Calculated properties

FePt9Sn2 in P4/mmm / DFT-r2SCAN / shortest Fe–Pt distance: 2.74 Å / shortest Pt–Pt distance: 2.74 Å / shortest Pt–Sn distance: 2.81 Å